Relaxed structures from a DFT study of these cases:
- a Ga vacancy with added H near the interface of amorphous HfO2 on amorphous InGaZnO4
- a Ga vacancy near the interface of amorphous HfO2 on amorphous InGaZnO4

They can include metastable forms and reference structures, such as a clean host or a free molecule. Learned potentials proposed many of the starting structures, and made any amorphous part.

A periodic cell (Ga19Hf40In20O160Zn20, charge -3), relaxed in HSE06:
259
Lattice="11 0 0 0 11 0 0 0 26.3517" pbc="T T T"
O 7.918 1.105 0.048
O 6.058 8.422 0.11
In 1.717 9.33 0.249
O 4.363 5.737 0.419
O 5.204 0.108 0.464
Ga 0.839 4.342 0.704
O 3.432 8.289 0.654
In 9.605 2.1 0.932
O 10.367 5.604 0.864
Zn 5.227 2.046 1.009
O 0.181 7.971 1.131
O 7.663 9.818 1.502
Zn 6.95 7.449 1.577
O 7.172 5.396 1.683
In 4.867 9.572 1.789
In 1.873 1.051 1.895
In 9.689 9.519 1.88
O 0.736 10.297 1.858
O 0.725 2.837 1.968
O 1.828 5.381 1.96
Zn 7.277 0.621 2.063
O 3.627 2.172 2.192
Ga 8.989 5.511 2.213
In 3.633 6.611 2.183
O 8.749 7.441 2.307
O 6.597 2.419 2.38
Ga 0.646 6.778 2.475
O 9.227 3.671 2.639
O 9.256 0.878 2.688
O 3.215 10.48 2.741
O 5.341 7.755 2.773
Zn 2.958 3.8 2.902
Zn 6.209 4.21 2.988
O 1.983 7.847 3.098
O 5.846 10.844 3.38
O 4.491 4.92 3.464
O 10.452 5.931 3.621
Ga 1.696 9.649 3.557
Zn 4.232 0.937 3.7
In 0.081 3.841 3.798
Zn 8.181 2.436 3.887
O 10.237 9.275 3.927
O 1.2 0.614 4.089
O 7.624 5.987 4.532
In 9.08 7.585 4.546
In 10.188 0.319 4.637
O 1.969 4.041 4.553
In 5.749 7.197 4.76
Ga 6.816 10.382 4.848
O 3.643 6.866 4.948
O 6.753 3.298 4.995
O 7.247 8.648 4.961
O 8.162 0.656 5.245
O 10.177 2.628 5.19
O 2.263 9.545 5.34
O 3.721 1.725 5.373
In 3.576 4.881 5.57
Ga 7.224 4.819 5.907
In 2.02 0.6 6.1
Zn 5.408 2.16 6.073
Ga 2.978 8.071 6.129
O 5.923 0.092 6.297
O 5.603 5.627 6.295
O 9.834 7.465 6.49
O 10.991 10.653 6.511
O 4.738 8.477 6.731
Ga 10.589 3.056 6.956
Zn 0.25 8.72 7.009
Ga 7.698 0.944 7.121
O 1.764 7.457 7.329
O 0.022 4.773 7.396
O 8.29 4.854 7.393
Ga 4.849 10.148 7.491
O 0.96 1.907 7.58
O 3.222 4.55 7.555
O 6.468 2.258 7.677
Ga 9.681 6.091 7.682
O 3.106 10.722 7.735
O 9.168 2.138 7.76
Zn 5.543 6.967 7.753
O 8.445 10.533 8.023
Zn 1.659 5.646 8.151
In 10.354 0.373 8.44
O 7.178 7.266 8.687
O 0.529 9.559 8.928
In 7.771 3.464 8.965
O 5.79 10.48 8.983
Zn 1.952 2.264 9.179
O 4.468 6.446 9.236
Ga 4.133 4.542 9.28
O 10.223 6.676 9.341
In 7.517 9.183 9.31
Ga 2.327 10.02 9.3
Zn 5.44 1.411 9.472
O 3.875 2.676 9.507
O 6.058 4.487 9.989
O 3.627 8.949 9.98
O 2.406 5.33 10.076
O 2.018 0.47 10.325
O 7.101 1.993 10.308
O 10.001 0.89 10.383
O 9.097 3.947 10.527
Ga 3.156 7.133 10.52
Ga 10.918 8.642 10.474
In 6.327 6.603 10.593
O 9.097 8.939 10.652
Ga 9.618 5.722 10.78
O 1.331 2.787 10.942
O 1.471 7.785 10.993
O 6.339 8.741 11.028
Ga 4.849 9.83 11.141
O 4.912 0.657 11.261
In 8.276 0.748 11.426
In 3.277 1.839 11.582
O 8.113 6.271 11.647
Zn 0.485 0.521 11.654
Zn 6.75 3.442 11.729
Ga 1.702 4.423 11.653
O 4.518 6.699 11.836
O 0 5.222 11.92
O 3.497 3.912 12.147
O 0.028 9.679 12.129
In 9.879 3.28 12.456
In 8.965 8.793 12.824
O 7.938 2.272 12.881
Ga 4.384 5.264 12.94
O 4.307 9.416 12.861
Zn 1.189 8.335 12.988
O 7.783 10.586 13.003
O 10.762 1.581 13.148
O 6.156 4.598 13.184
O 2.598 0.949 13.331
O 2.164 6.578 13.513
O 10.424 7.419 13.469
Zn 5.768 8.453 13.51
O 1.196 3.896 13.596
Zn 7.903 5.945 13.671
O 7.457 7.808 13.828
O 9.438 4.624 14.016
Hf 0.306 5.745 14.129
Zn 3.299 10.307 14.19
Hf 1.328 2.05 14.43
Hf 7.418 0.935 14.621
O 4.318 5.489 14.794
O 1.937 8.852 14.821
O 5.643 2.267 15.065
Hf 5.798 4.248 15.335
Hf 3.069 7.123 15.289
O 4.822 8.19 15.322
O 8.787 10.841 15.497
O 0.707 0.348 15.621
O 8.435 2.393 15.663
O 7.421 5.279 15.687
O 6.026 10.848 15.734
O 2.83 2.546 15.843
O 0.048 2.8 15.912
O 1.731 5.644 15.889
O 10.284 6 15.94
O 3.376 10.716 16.108
Hf 9.258 4.244 16.154
Hf 9.958 1.065 16.466
Hf 4.513 1.284 16.5
Hf 1.345 9.742 16.68
Hf 5.866 9.06 16.782
O 7.537 8.051 16.929
O 10.849 8.256 17.148
O 2.46 7.84 17.184
O 5.477 4.295 17.31
Hf 1.768 3.329 17.442
Hf 0.651 6.408 17.437
O 10.931 4.328 17.662
O 10.435 10.577 17.835
O 5.128 7.421 17.922
O 5.852 1.476 18.044
O 8.357 4.596 17.952
Hf 6.779 6.088 18.076
Hf 9.072 8.759 18.104
O 9.367 1.964 18.249
O 3.495 2.304 18.256
O 2.251 10.253 18.376
O 2.144 5.113 18.581
O 5.108 9.923 18.555
O 7.945 10.376 18.594
O 1.07 1.995 18.703
Hf 3.555 8.503 18.994
Hf 5.241 3.239 19.112
O 8.155 7.163 19.16
Hf 9.832 3.768 19.26
O 10.626 6.111 19.323
Hf 9.659 0.44 19.594
Hf 6.308 0.255 19.73
Hf 2.566 0.852 19.66
O 5.862 5.297 19.669
O 1.693 7.755 19.714
O 9.992 8.864 19.983
O 6.848 2.525 20.162
O 4.562 1.276 20.379
Hf 1.394 5.734 20.358
O 8.669 4.785 20.534
O 0.493 0.163 20.61
O 2.988 9.923 20.632
O 9.697 2.205 20.72
O 0.427 4.021 20.748
O 4.281 7.605 20.662
O 4.191 3.835 20.776
O 8.113 0.176 20.923
Hf 9.275 6.716 20.859
Hf 0.814 9.113 21.011
O 2.277 1.981 21.395
O 5.993 9.925 21.453
Hf 4.689 5.725 21.551
Hf 7.548 3.571 21.71
Hf 0.375 2.225 21.839
O 0.171 7.018 21.755
O 7.918 7.829 21.857
O 2.565 5.928 21.975
Hf 4.191 9.229 22.236
Hf 4.136 2.336 22.294
O 6.514 5.225 22.27
Hf 7.908 9.779 22.373
O 2.078 8.688 22.609
O 10.066 9.543 22.585
O 4.049 0.237 22.845
O 6.18 2.446 22.879
O 8.941 5.631 22.86
O 5.091 7.397 23.089
O 8.755 2.869 23.194
O 4.154 4.283 23.198
Hf 1.537 6.955 23.413
O 0.601 0.812 23.452
O 0.409 3.379 23.514
Hf 7.25 6.736 23.55
O 8.519 0.125 24.013
O 7.248 8.787 24.107
O 3.253 2.125 24.296
Hf 9.693 4.419 24.299
Hf 10.407 10.408 24.364
Hf 7.358 1.995 24.529
O 3.981 9.283 24.5
O 6.131 0.339 24.578
O 0.102 6.021 24.585
O 2.958 6.347 24.686
Hf 4.134 0.254 24.862
O 5.891 5.864 24.884
O 0.623 8.641 24.902
Hf 1.194 2.067 24.982
Hf 3.971 4.365 25.153
O 8.489 6.423 25.243
Hf 4.58 7.432 25.297
O 8.173 3.674 25.472
O 5.519 3.11 25.762
Hf 10.161 7.278 25.846
Hf 7.288 10.044 25.775
O 10.821 0.795 25.926
O 10.696 3.326 25.923
O 9.309 9.26 25.887
O 2.22 3.71 25.984
O 2.388 0.379 26.113
Zn 6.783 4.787 26.247

A periodic cell (Ga20Hf40In20O160Zn20), relaxed in r2SCAN:
260
Lattice="11 0 0 0 11 0 0 0 26.3517" pbc="T T T"
O 8.016 1.163 0.053
O 6.126 8.48 0.157
In 1.789 9.377 0.282
O 4.481 5.775 0.397
O 5.278 0.176 0.471
Ga 0.866 4.41 0.674
O 10.326 5.607 0.704
O 3.498 8.306 0.673
Zn 5.271 2.135 1.019
In 9.677 2.157 0.957
O 0.24 7.949 1.171
O 7.686 9.879 1.528
Zn 6.96 7.509 1.639
O 7.181 5.466 1.706
In 4.925 9.651 1.82
In 1.893 1.098 1.894
O 0.726 2.877 1.922
In 9.715 9.533 1.915
O 0.776 10.303 1.88
O 1.823 5.434 1.956
Zn 7.325 0.692 2.078
Ga 9.033 5.542 2.092
O 3.66 2.231 2.185
In 3.687 6.602 2.159
O 6.658 2.486 2.354
O 8.742 7.457 2.375
O 9.233 3.713 2.579
Ga 0.716 6.847 2.585
O 9.309 0.885 2.687
O 3.25 10.544 2.736
O 5.325 7.821 2.81
Zn 3 3.861 2.897
Zn 6.229 4.242 3.023
O 2.097 7.848 3.213
O 4.515 4.976 3.417
O 5.839 10.952 3.381
O 10.442 5.948 3.6
Ga 1.751 9.693 3.563
Zn 4.229 1.041 3.726
In 0.058 3.855 3.756
Zn 8.225 2.48 3.912
O 10.294 9.232 3.956
O 1.243 0.637 4.09
O 1.939 4.009 4.51
In 10.197 0.32 4.602
In 9.032 7.559 4.576
In 5.691 7.288 4.784
Ga 6.787 10.417 4.833
O 7.369 6.03 4.864
O 7.248 8.695 4.916
O 6.77 3.265 4.991
O 10.097 2.615 5.099
O 8.146 0.643 5.239
O 3.739 6.63 5.227
O 2.374 9.557 5.323
O 3.709 1.883 5.411
In 3.427 4.617 5.761
In 2.027 0.609 6.119
Zn 5.444 2.155 6.093
Ga 7.077 4.693 6.11
Ga 2.969 8.032 6.106
O 5.843 0.056 6.304
O 10.99 10.647 6.447
O 9.814 7.426 6.516
O 4.774 8.418 6.7
Ga 10.551 3.054 6.859
O 5.364 4.862 6.875
Zn 0.223 8.722 6.871
Ga 7.706 0.893 7.09
O -0.001 4.706 7.38
O 1.784 7.537 7.372
O 0.945 1.921 7.478
O 8.261 4.814 7.5
Ga 4.733 10.119 7.455
O 9.169 2.09 7.689
O 6.489 2.172 7.707
Ga 9.739 5.987 7.652
Zn 5.391 6.826 7.681
O 2.876 4.435 7.768
O 2.993 10.605 7.774
O 8.394 10.491 8.032
In 10.382 0.396 8.374
Zn 2.365 6.202 8.655
O 6.97 7.183 8.68
Zn 2.011 2.934 8.758
Ga 4.608 4.268 8.813
O 0.349 9.472 8.774
In 7.87 3.289 8.987
O 4.375 6.116 9.137
O 5.579 10.307 9.051
In 7.317 9.11 9.181
O 3.998 2.56 9.285
Ga 2.147 9.857 9.332
O 9.945 6.708 9.428
Zn 5.476 1.283 9.539
O 6.181 4.344 9.946
O 3.389 8.671 9.988
Ga 10.506 8.412 10.055
O 10.02 1.029 10.285
O 7.178 1.752 10.33
O 1.93 0.301 10.399
O 2.065 6.043 10.533
In 6.016 6.473 10.53
O 1.394 3.001 10.58
O 8.873 9.128 10.571
O 8.791 3.968 10.761
Ga 9.355 5.73 10.927
Ga 4.651 9.751 10.972
O 6.145 8.605 11.127
O 0.945 8.57 11.164
O 4.758 0.548 11.28
In 8.427 0.41 11.389
In 3.119 1.828 11.356
Zn 0.421 0.479 11.511
Ga 1.671 4.538 11.542
Ga 2.645 7.542 11.51
Zn 6.881 3.225 11.674
O 7.855 6.469 11.736
O 10.828 5.194 11.877
O 3.443 3.845 12.029
O 4.506 6.485 12.122
In 9.84 3.241 12.519
O 3.64 9.119 12.521
O 10.233 10.099 12.506
In 8.184 8.511 12.6
O 8.076 1.997 12.894
O 7.392 10.444 12.909
O 10.963 1.624 13.047
Ga 4.491 4.876 13.046
Ga 0.407 8.608 12.981
O 1.661 7.063 13.105
O 6.247 4.223 13.232
Zn 5.094 8.005 13.22
O 2.579 1.177 13.338
O 9.957 7.478 13.273
O 1.2 4.096 13.515
Zn 7.566 5.813 13.739
O 9.265 4.731 13.894
Zn 2.889 10.305 13.876
Hf 0.22 5.889 13.952
O 6.845 7.709 14.101
Zn 10.553 10.928 14.164
Hf 7.274 0.836 14.438
Hf 1.419 2.327 14.495
O 1.062 9.458 14.518
O 4.389 4.926 14.916
O 4.311 7.825 15.033
O 5.482 1.711 15.167
O 8.899 0.022 15.287
O 10.504 2.829 15.435
Hf 6.017 3.673 15.494
O 6.211 10.318 15.502
O 1.675 5.948 15.561
O 0.652 0.684 15.745
O 7.905 2.551 15.684
O 7.309 5.25 15.732
O 10.204 6.091 15.797
O 3.159 10.614 15.785
O 2.494 2.943 16.034
Hf 9.214 4.33 15.979
Hf 6.069 8.363 16.039
Hf 3.568 6.401 16.104
Hf 9.82 1.271 16.529
Hf 4.834 0.278 16.63
Hf 1.296 9.874 16.643
O 7.748 7.89 16.926
O 2.419 7.949 17.136
O 10.811 8.35 17.131
Hf 0.59 6.474 17.226
O 5.256 6.793 17.246
O 5.594 3.967 17.364
O 0.111 4.278 17.437
O 5.015 9.437 17.625
Hf 1.975 3.404 17.817
O 10.513 10.705 17.793
O 8.565 4.636 17.887
Hf 7.004 5.92 18.039
O 5.848 1.134 18.194
O 2.359 5.42 18.225
Hf 9.078 8.811 18.187
O 2.436 10.46 18.246
O 9.367 2.096 18.296
O 3.526 2.312 18.542
O 8.11 10.507 18.713
Hf 3.5 8.615 18.836
O 0.994 1.993 18.89
Hf 5.362 3.118 19.196
Hf 10.106 3.881 19.187
O 10.804 6.156 19.189
O 8.183 7.174 19.206
Hf 9.942 0.605 19.614
O 6.039 5.17 19.623
O 1.616 8.107 19.669
Hf 2.717 0.851 19.763
Hf 6.668 0.445 19.983
O 3.904 6.98 19.996
O 9.984 8.845 20.043
O 7.081 2.502 20.195
Hf 1.75 6.103 20.191
O 8.845 4.809 20.416
O 3.577 9.929 20.439
O 4.795 1.337 20.526
O 0.84 4.208 20.507
O 0.721 0.086 20.587
O 9.935 2.398 20.753
O 4.257 3.834 20.762
Hf 9.414 6.716 20.805
O 8.47 0.282 21.062
Hf 0.682 9.148 21.157
Hf 4.773 5.705 21.445
O 2.44 1.975 21.481
O 6.231 10.006 21.455
O 0.309 7.031 21.701
Hf 0.613 2.587 21.834
Hf 7.813 3.662 21.752
O 8.138 7.86 21.889
O 2.651 5.93 21.984
O 6.627 5.248 22.202
Hf 4.306 2.41 22.34
Hf 4.348 9.389 22.289
Hf 8.094 9.806 22.434
O 2.264 8.757 22.5
O 5.18 7.484 22.694
O 10.22 9.537 22.668
O 9.019 5.536 22.755
O 4.176 0.303 22.89
O 6.359 2.529 22.859
O 4.285 4.351 23.177
O 8.922 2.92 23.294
O 0.629 0.984 23.436
Hf 1.687 7 23.371
O 0.602 3.612 23.512
Hf 7.335 6.763 23.456
O 8.624 0.138 24.055
O 7.247 8.83 24.095
O 3.372 2.207 24.335
Hf 9.758 4.558 24.387
Hf 10.526 10.54 24.43
O 0.222 6.142 24.542
O 4.126 9.333 24.509
O 6.226 0.436 24.596
Hf 7.458 2.099 24.569
O 3.089 6.419 24.658
O 5.959 6.013 24.82
Hf 4.232 0.33 24.929
O 0.737 8.76 24.909
Hf 1.291 2.145 24.974
Hf 4.023 4.423 25.126
O 8.633 6.494 25.088
Hf 4.669 7.512 25.361
O 8.193 3.814 25.512
O 5.585 3.187 25.757
Hf 10.267 7.381 25.805
Hf 7.36 10.108 25.781
O 10.76 3.341 25.866
O 9.381 9.321 25.917
O 10.957 0.84 25.978
O 2.279 3.811 25.981
O 2.48 0.432 26.122
Zn 6.743 4.876 26.267

A periodic cell (Ga20Hf40In20O160Zn20), relaxed in r2SCAN:
260
Lattice="11 0 0 0 11 0 0 0 26.3517" pbc="T T T"
O 7.992 1.102 0.063
O 6.108 8.438 0.129
In 1.769 9.326 0.278
O 4.466 5.752 0.437
O 5.24 0.159 0.498
Ga 0.85 4.364 0.695
O 3.487 8.282 0.691
O 10.327 5.582 0.784
Zn 5.26 2.099 1.05
In 9.661 2.108 0.954
O 0.213 7.937 1.175
O 7.667 9.827 1.528
Zn 6.95 7.482 1.614
O 7.17 5.425 1.7
In 4.888 9.623 1.824
In 1.9 1.057 1.909
In 9.713 9.546 1.901
O 0.783 10.276 1.89
Zn 7.312 0.658 2.05
O 0.73 2.847 1.958
O 1.816 5.406 1.96
Ga 9.009 5.513 2.142
O 3.649 2.202 2.207
In 3.668 6.594 2.184
O 6.646 2.456 2.41
O 8.727 7.437 2.377
O 9.217 3.677 2.615
Ga 0.689 6.812 2.569
O 9.309 0.826 2.666
O 5.333 7.799 2.808
O 3.238 10.496 2.823
Zn 2.926 3.82 2.884
Zn 6.182 4.239 2.996
O 2.064 7.814 3.22
O 5.843 10.937 3.378
O 4.462 4.911 3.477
O 10.422 5.939 3.626
Ga 1.686 9.651 3.583
Zn 4.237 1.02 3.731
In 0.056 3.849 3.768
Zn 8.16 2.518 3.926
O 10.322 9.265 3.953
O 1.23 0.668 4.092
O 1.926 4.04 4.542
In 9.043 7.601 4.547
In 10.194 0.366 4.601
In 5.718 7.406 4.807
Ga 6.825 10.493 4.832
O 7.37 6.11 4.864
O 7.291 8.777 4.937
O 6.717 3.351 5.018
O 8.159 0.752 5.24
O 10.102 2.676 5.161
O 3.776 6.707 5.189
O 3.723 1.898 5.393
O 2.192 9.519 5.389
In 3.555 4.655 5.634
In 2.021 0.667 6.092
Zn 5.446 2.177 6.091
Ga 7.049 4.791 6.11
Ga 2.949 8.033 6.123
O 5.902 0.129 6.31
O 9.823 7.534 6.479
O 10.97 10.747 6.477
O 4.744 8.512 6.694
Zn 0.273 8.82 6.823
Ga 10.581 3.119 6.901
O 5.391 5.069 6.94
Ga 7.749 0.984 7.115
O 1.717 7.499 7.33
O 10.991 4.831 7.411
O 0.972 1.991 7.498
O 8.284 4.886 7.463
Ga 4.816 10.191 7.484
O 2.94 4.398 7.64
Ga 9.656 6.13 7.611
O 6.501 2.259 7.702
Zn 5.405 6.992 7.731
O 3.079 10.742 7.72
O 9.198 2.184 7.755
O 8.457 10.583 8.051
Zn 1.607 5.755 8.187
In 10.425 0.454 8.428
O 7.055 7.337 8.639
Zn 2.095 2.864 8.806
Ga 4.527 4.489 8.829
O 0.482 9.545 8.805
In 7.845 3.419 8.984
O 5.702 10.457 9.043
O 4.372 6.352 9.238
O 10.075 6.762 9.345
In 7.476 9.235 9.286
Ga 2.266 10.012 9.276
O 4.016 2.751 9.379
Zn 5.475 1.416 9.468
O 6.168 4.501 9.926
O 3.59 8.89 9.896
O 1.996 5.732 10.107
Ga 10.753 8.416 10.101
O 2.01 0.435 10.325
O 7.152 1.927 10.323
O 10.051 0.967 10.358
In 6.19 6.617 10.504
O 1.305 2.966 10.589
Ga 3.024 7.198 10.562
O 9.121 9.088 10.649
O 8.943 4.007 10.661
Ga 9.45 5.77 10.799
O 1.294 8.159 11.069
O 6.301 8.773 11.087
Ga 4.779 9.925 11.051
O 4.842 0.757 11.264
In 8.371 0.664 11.427
In 3.14 1.95 11.383
Ga 1.502 4.555 11.486
Zn 0.555 0.572 11.572
O 7.992 6.508 11.632
Zn 6.659 3.291 11.709
O 10.828 5.362 11.908
O 4.439 6.753 11.884
O 3.235 3.999 12.074
In 9.755 3.305 12.527
O 0.009 9.95 12.549
In 8.441 8.479 12.633
O 4.034 9.474 12.701
O 7.821 2.174 12.943
Ga 4.311 5.184 12.857
Ga 0.887 8.381 12.94
O 7.788 10.487 12.972
O 10.588 1.523 13.058
O 6.008 4.449 13.132
O 2.373 1.175 13.211
O 1.849 6.726 13.307
Zn 5.35 8.237 13.266
O 10.222 7.54 13.419
O 0.817 3.904 13.5
Zn 7.431 5.791 13.628
O 9.056 4.73 13.936
O 7.032 7.64 13.931
Zn 3.084 10.5 13.98
Zn 10.19 10.759 13.998
Hf 0.063 5.774 14.098
Hf 1.207 2.187 14.519
Hf 7.234 0.935 14.57
O 1.715 8.918 14.646
O 4.059 5.431 14.675
Hf 2.864 7.198 15.087
O 4.656 8.075 15.14
O 5.417 2.041 15.215
O 8.806 10.829 15.326
O 0.5 0.398 15.511
O 10.479 2.778 15.598
Hf 5.208 4.027 15.564
O 1.544 5.797 15.643
O 6.076 10.574 15.582
O 2.493 2.897 15.829
O 8.049 2.226 15.879
O 10.11 5.848 15.932
O 3.107 10.822 15.893
Hf 8.951 4.144 16.001
O 6.915 4.987 16.005
Hf 9.77 1.124 16.532
Hf 5.977 8.696 16.474
Hf 4.713 0.669 16.737
Hf 1.317 9.799 16.679
O 7.775 7.957 16.859
O 2.48 7.91 17.032
O 10.861 8.21 17.102
O 4.529 3.963 17.374
Hf 0.609 6.296 17.354
O 0.355 4.16 17.556
Hf 2.292 3.437 17.717
O 5.348 7.298 17.841
O 10.541 10.598 17.779
O 8.696 4.63 17.892
O 4.97 9.855 17.883
Hf 7.093 6.043 18.017
O 6.121 1.37 18.123
Hf 9.167 8.775 18.122
O 3.625 1.809 18.204
O 9.505 1.962 18.339
O 2.296 10.24 18.337
O 2.305 5.394 18.465
O 8.087 10.435 18.63
Hf 3.598 8.39 18.808
O 1.296 2.153 18.968
Hf 5.364 3.053 19.138
Hf 10.257 3.73 19.199
O 8.318 7.157 19.196
O 6.253 4.863 19.28
O 10.791 6.067 19.288
O 1.658 7.954 19.649
Hf 9.905 0.412 19.665
Hf 2.713 0.734 19.716
Hf 6.641 0.362 19.887
O 10.033 9.028 19.993
O 3.921 6.884 20.227
O 7.044 2.402 20.267
Hf 1.705 5.987 20.309
O 4.761 1.264 20.429
O 8.916 4.652 20.45
O 3.527 9.774 20.454
O 0.753 0.076 20.599
O 10.01 2.197 20.736
O 4.314 3.809 20.748
O 0.746 4.162 20.734
Hf 9.42 6.555 20.853
O 8.377 0.203 21.028
Hf 0.767 9.096 21.083
O 6.199 9.895 21.416
O 2.484 1.892 21.479
Hf 7.728 3.618 21.713
Hf 4.606 5.663 21.698
O 0.256 7.048 21.741
Hf 0.633 2.424 21.841
O 8.127 7.777 21.864
O 6.571 5.257 22.108
O 2.547 5.843 22.157
Hf 4.291 2.328 22.331
Hf 4.329 9.344 22.274
Hf 8.082 9.717 22.391
O 2.239 8.717 22.538
O 10.214 9.516 22.628
O 8.967 5.502 22.791
O 4.211 0.249 22.88
O 6.316 2.492 22.912
O 5.113 7.433 22.894
O 8.897 2.85 23.213
O 4.22 4.252 23.241
O 0.681 0.863 23.466
Hf 7.313 6.715 23.476
Hf 1.606 7.017 23.466
O 0.552 3.464 23.558
O 8.612 0.091 24.034
O 7.269 8.767 24.08
O 3.345 2.113 24.341
Hf 9.764 4.426 24.333
Hf 10.515 10.459 24.397
Hf 7.485 1.986 24.52
O 4.062 9.304 24.544
O 6.216 0.356 24.613
O 0.152 6.059 24.569
O 3.022 6.393 24.737
O 5.928 5.911 24.821
Hf 4.217 0.28 24.944
O 0.704 8.665 24.915
Hf 1.278 2.071 25.001
O 8.558 6.435 25.149
Hf 4.007 4.38 25.208
Hf 4.648 7.469 25.326
O 8.203 3.703 25.472
O 5.549 3.165 25.821
Hf 10.206 7.296 25.84
Hf 7.359 10.039 25.779
O 10.745 3.307 25.91
O 9.367 9.265 25.916
O 10.915 0.784 25.97
O 2.274 3.731 26.03
O 2.46 0.375 26.156
Zn 6.793 4.812 26.24
